First-principles data

At the r2SCAN on r2SCAN+rVV10 geometries level, intact adsorbed MoOCl4 on bare Pnma-NiSi(010) (shortest cell edge along b) (adsorption density 0.89 nm⁻²) (remark: the thin slab distorts; the surface is metastable, as it has a lower form; at best metastable, as a reacted form is lower) shows a surface work function in the presence of the adsorbate of 5.53 eV. At the ωB97M-V//ωB97X-D3(BJ) level, the gas-phase dissociative ionization e⁻ + HfCl4(NCMe) → HfCl3(NCMe) + Cl⁺ + 2 e⁻ (NCMe: acetonitrile) (remark: not checked against measurements) shows a thermochemical onset at 0 K of 17.75 eV. At the r2SCAN+rVV10 level, one NH3 molecule in non-crystalline SiCN hydrogenated to 21 at.% H (cell formula Si46N32C26H28) (saddle point at one simulation cell's bottleneck, Si9C3N6 ring, centered 1.9 Å from the closest atom of the pristine glass, closest contact H···H = 1.66 Å) (remark: the glass is a bond-switching model; for the intact gas, which may also react with the glass) shows a highest harmonic frequency of the guest (host atoms fixed) of 3630 1/cm, a rigid-host harmonic frequency ω of guest mode 2 (in descending order of frequency) of 3570 1/cm, a 3rd highest guest harmonic frequency in the frozen-host approximation of 3450 1/cm, a 4th highest harmonic eigenfrequency of the guest with the glass immobilised of 1640 1/cm, a 5th highest harmonic eigenfrequency of the guest with the glass immobilised of 1560 1/cm and a 6th highest harmonic eigenfrequency of the guest with the glass immobilised of 970 1/cm. According to rev-vdW-DF2//r2SCAN+rVV10, the reaction SiHCl3(g) → SiHCl2* + Cl* (dissociative adsorption; the two halves go to the two atoms of one dimer) at whichever two nearby dimer atoms give the lowest path (bare Si and bare Si) on adsorbate-free Si(001)-(2×1) (A = 2.36 nm² per surface cell) (remark: not checked against measurements) has a reactant adsorption energy (negative if bound) of -0.39 eV and an E(product) − E(separated reactants) of -2.29 eV. According to RPBE, an O vacancy near the interface of orthorhombic Hf0.5Zr0.5O2(100) on amorphous SiO2 (1.8 Å into the amorphous SiO2 from interface 1, total charge 0, reaction: Si-Si + a free H atom → Si• + H-Si, or a bridge of H) (remark: one path at one site in one model; an end point may not be fully relaxed; may include a change elsewhere in the stack; more than one step, with one saddle converged; not checked against measurements) has an energy of the transition state relative to the neutral site alone and a free H atom of 0.28 eV. According to HSE06-D3(BJ)//r2SCAN+rVV10, the reaction N-AlMeCl* + NH2 → N-AlCl(CH2)* + NH3 (hydrogen abstraction by a radical; following N-H* + AlMe2Cl → N-AlMeCl* + CH4; the grafted Al is bonded to one N and one NH2 of the surface) on AlN(10-10), with one NH2 on each top Al and one H on each top N (0.93 nm² cell) has a calculated thin-slab band gap including surface states before the reaction of 4.94 eV, a vacuum-referenced highest occupied level of the unreacted slab of -6.44 eV, a lowest unoccupied eigenvalue of the slab prior to the step (E_vac = 0) of -1.50 eV, a calculated transition-state bandgap of the thin slab with surface states included of 3.09 eV, a calculated thin-slab Eg including surface states after reaction and desorption of any gaseous byproduct of 3.62 eV and an E_HOMO (slab, vs. vacuum, after reaction, any gas product removed) of -6.27 eV. According to vdW-DF2, BuSH adsorbed on bare θ-TaN(0001), ending in Ta (coverage 1.12 per nm², intact) (remark: the same calculation in r2SCAN+rVV10 missed its lab check; the surface is metastable, as it has a lower form; at best metastable, as a reacted form is lower in r2SCAN+rVV10) has an adsorption energy, defined as E(adsorbate/surface) − E(surface) − E(free adsorbate) of -1.46 eV. According to transition-state theory on r2SCAN+rVV10, one Cl2 molecule in glassy Si4O5N2 (at the bottleneck of one cell, ring of 6 Si, 3 N and 3 O atoms, centered 1.85 Å from the nearest atom of the unperturbed glass, shortest Cl–Si distance 2.66 Å) (remark: not checked against measurements; a learned potential made the glass; for the intact gas, which may also react with the glass; uncertain by an order of magnitude or more; a real film may be far more permeable) has a log₁₀[P/(mol m⁻¹ s⁻¹ Pa⁻¹)] (that cell, dilute gas, 25 °C) of -62.2, a log₁₀[P/(mol m⁻¹ s⁻¹ Pa⁻¹)] (that cell, dilute gas, 200 °C) of -45.3, a log₁₀[P/(mol m⁻¹ s⁻¹ Pa⁻¹)] (that cell, dilute gas, 400 °C) of -36.7 and a log₁₀[P/(mol m⁻¹ s⁻¹ Pa⁻¹)] (that cell, dilute gas, 900 °C) of -27.9. According to HSE06 ΔSCF on r2SCAN+rVV10 geometries, a Si atom (in SiH2; bonded to 2 H, and to 3 O of the surface) of reacted SiH2Cl2 (split into SiH2 (on O) and 2 × Cl (on Al)) on bare α-Al2O3(0001) (coverage 0.73 per nm²) (remark: its lab check passed, but had no case like this; other products may be lower) has a Si 2p3/2 core-level binding energy (CLBE, from the surface's pre-adsorption vacuum level, aligned to one measured peak) of 106.61 eV. At the rev-vdW-DF2//r2SCAN+rVV10 level, the reaction O-H* + Hf(NMe2)4 → O-Hf(NMe2)3* + HNMe2 (Hf(NMe2)4 = tetrakis(dimethylamido)hafnium) at a full inhibitor layer of hexamethyldisilazane (bound by SiMe3(NHSiMe3) + H* → SiC3H9* + SiC3H11N; 2.5 per nm²), less one molecule per cell, on amorphous HfO2 with 6.7 OH/nm² (A = 1.19 nm² per cell) (remark: not checked against measurements; from a constrained structure, not a true saddle; one patch of a glass that a learned potential made; the top may be a constrained point on the way into the layer) shows a TS energy relative to separated reactants of -0.60 eV and an inhibitor-induced shift in transition-state energy (inhibited minus uninhibited surface, each at its best site) of 1.07 eV. At the transition-state theory on ωB97M-V//r2SCAN+rVV10 level, the reaction [C4H7O2]* + Ru(EtCp)2 → EtCp* + [C4H7O2]Ru(EtCp) (Ru(EtCp)2 = bis(ethylcyclopentadienyl)ruthenium) at a full inhibitor layer of butanoic acid (bound by nPrCOOH + OH* → C4H7O2* + H2O; 0.7 per nm²) on methylated amorphous SiO2 (a model of SiOCH), with 2.8 Si-CH3 and 1.4 OH per nm² (1.45 nm² cell, gas at 10 Pa) (remark: not checked against measurements; a higher saddle may lie on the way; from a constrained structure, not a true saddle; one patch of a glass that a learned potential made; the slab may have a lower form; with estimated vibrations) shows a log k (base 10, k in s⁻¹) for the surface reaction from the adsorbed state at 250 °C of -17.2. According to r²SCAN, an In atom (with a share of the trapped electrons; neighbours O at 2.13, 2.15, 2.24, 2.31 and 2.52 Å; nearest metal In at 2.87 Å; 5.05 Å from the defect) at interstitial H (charge -1; as a hydroxyl; nearest metals Ga at 2.4 Å, Ga at 2.4 Å, Zn at 2.6 Å, Zn at 3.1 Å and Zn at 3.1 Å) in amorphous InGaZnO4 (remark: not checked against measurements; a learned potential made the glass; metals trap two of the electrons, and in HSE06 such forms are almost never as stable as charge +1; includes a lasting rearrangement of the glass; without the cell's charged background, about 0.2 eV higher per unit of positive charge; with the core hole its sign may differ) has an initial-state In 1s core-level shift (CLS) from the mean In binding energy in the defect-free film of 0.37 eV and a ΔEB(In 1s, initial state) with respect to the same site in the defect-free cell of 0.35 eV. According to rev-vdW-DF2 with HSE06 band edges, Se-site B (BSe) in cristobalite-like germanium diselenide (I-42d) (using elemental reference phases for the atomic chemical potentials) (remark: not checked against measurements) has a defect formation energy with EF halfway between the VBM and CBM of 2.48 eV and a defect charge state q (EF at midgap) of -1 e. At the r²SCAN level, an O atom (bonded to 3 In at 2.10 to 2.19 Å) in amorphous In-Ga-Zn-O (In:Ga:Zn = 10:1:1) (pristine, quenched model 2) (remark: such values missed their lab check; a learned potential made the glass) shows a nuclear quadrupole coupling constant C_Q of ¹⁷O of 4.01 MHz and an EFG tensor asymmetry of 0.38. At the RPBE on rescaled r2SCAN geometries level, a free-standing 1.16 nm diameter [110] nanowire of RhSi (P213) (54 atoms per repeat, as Rh27Si27, 300 K, current along the wire) (remark: not checked against measurements) shows a ballistic Landauer conductance at μ − EF = -0.2 eV of 1.96 G₀, a ballistic Landauer conductance at μ − EF = -0.1 eV of 2.34 G₀, a ballistic Landauer conductance at μ − EF = +0.1 eV of 2.73 G₀ and a ballistic Landauer conductance at μ − EF = +0.2 eV of 2.14 G₀. According to r²SCAN, Si-site B (BSi) in zincblende GeSi (ordered host, defect in charge state -1) has a d_B–Ge (4 nearest Ge) of 2.15 Å and a B–Ge stretching force constant for the 4 nearest Ge neighbors of 6.0 eV/Å². According to HSE06-D3(BJ)//r2SCAN+rVV10, the reaction Br* + H* → HBr(g) (recombinative desorption) at two neighbouring atoms of a step's edge (Si-Br and Si-H) on otherwise H-covered 4H-SiC(000-1) with bilayer steps (2.62 nm² cell) (remark: not checked against measurements) has a reaction energy with products still adsorbed of 4.02 eV. At the LAK on r2SCAN geometries level, an In atom (with a share of the trapped electrons; neighbours O at 2.08, 2.16, 2.35 and 2.42 Å; nearest metal Ga at 2.67 Å; 1.68 Å from the defect) at an O vacancy (charge 0; the missing O was bonded to 1 In and 1 Ga; nearest metals Ga at 1.6 Å, In at 1.7 Å, Ga at 2.8 Å, Zn at 3.0 Å and Ga at 3.7 Å) in amorphous In-Ga-Zn-O (In:Ga:Zn = 1:4:1) (remark: such values missed their lab check, which had only other elements; a learned potential made the glass) shows a ¹¹⁵In nuclear quadrupole coupling constant (C_Q) of -377 MHz and an EFG tensor asymmetry of 0.61. At the transition-state theory on ωB97M-V//PBE0-D3(BJ) level, the gas-phase reaction TiH(OEt)3 → Ti(OEt)2 + EtOH (remark: not checked against measurements; the saddle lies below the separated products; unsure, as CCSD(T) disagrees; the program warned about an electronic state; the products need a change of spin) shows a decadic logarithm of k∞ in s⁻¹ at a temperature of 200 °C of -12.1, a decadic logarithm of k∞ in s⁻¹ at a temperature of 300 °C of -7.6 and a decadic logarithm of k∞ in s⁻¹ at a temperature of 400 °C of -4.4. At the RPBE level, N at the (21-31) twin boundary in hcp Ru (1.07 solute atoms per nm²) (remark: the same calculation in r2SCAN missed its lab check) shows a segregation energy at the most stable site, relative to the most stable site in bulk Ru (negative = bound) of -1.59 eV. According to r²SCAN, a Zn atom (bonded to 3 O and 2 H; to 4 O without the defect; 1.83 Å from the defect) at an O vacancy holding two H (charge 0; as two H on metals; the missing O was bonded to 1 In and 3 Zn; nearest metals Zn at 1.9 Å, Zn at 1.9 Å, In at 2.1 Å, Zn at 2.2 Å and In at 3.6 Å) in amorphous In-Ga-Zn oxide (In:Ga:Zn = 5:1:6) (remark: such values missed their lab check; a learned potential made the glass) has a QCC C_Q for Zn-67 of 25.1 MHz and an EFG tensor asymmetry of 0.15. At the r²SCAN level, the strontium copper silicide SrCu2Si2 (I4/mmm) (remark: not checked against measurements) shows a SF, summed over both spins of 24.5 Å⁻², a vF (Fermi-surface average) of 8.65 ×10⁵ m/s and a density of states at the Fermi level of 0.308 states/(eV atom). At the r2SCAN-D4//ωB97X-D3(BJ) level, gaseous SiMe2(NHtBu) (name: (tert-butylamido)dimethylsilicon) (remark: not checked against measurements) shows a first vertical ionization energy of 6.52 eV, an adiabatic ionization energy of 5.49 eV, an electron affinity (vertical) of 0.11 eV, an EA_ad of 0.69 eV and an E(neutral) − E(anion) at the anion's equilibrium geometry of 1.45 eV. According to r²SCAN, Au_i in amorphous Ta4N5 (largest interstitial voids as initial sites, relaxed, arithmetic mean over sites) (remark: a learned potential made the glass) has an electrons lost by Au at the lowest-barrier hop's transition state (Bader analysis) of -0.53 e, an Au Bader volume in the transition state for the lowest-barrier migration hop of 22.8 Å^3, a local magnetic moment of Au at the transition state of the lowest-barrier jump of 0.0 μB and a nearest-neighbor distance of Au at the saddle point of the lowest-barrier hop of 2.22 Å.